Calculated properties

| Formula | Symmetry | Case | Method | Remark | Result |
|---|---|---|---|---|---|
| Si(001)-(2×1) surface terminated with hydrogen except at the reaction site | - | band of the symmetric Ge-H stretch of GeH3 bonded to Ge (one mode per cell) at the reacting site after the step GeH4(g) → GeH3* + H* (at the two atoms of one dimer (bare Si and bare Ge)), in-plane cell area of 2.4 nm² | r2SCAN+rVV10 | the product may have lower forms | harmonic normal-mode frequency 2118 cm^-1; anharmonicity-corrected wavenumber (Morse model) 2039 cm^-1; vibrational wavenumber in the harmonic approximation with hydrogen exchanged for deuterium 1501 cm^-1 |
| α-quartz silica | P3_221, trigonal | complex of Mg on the Si site and P on the Si site, charge -1, C1 symmetry, local vibrational mode: the highest of 2, mainly a stretch of O-P | PBEsol at r2SCAN's lattice | its lab check passed, but had no case like this; may lie within the host's longitudinal optical band | mode frequency (harmonic) 1264 cm^-1 |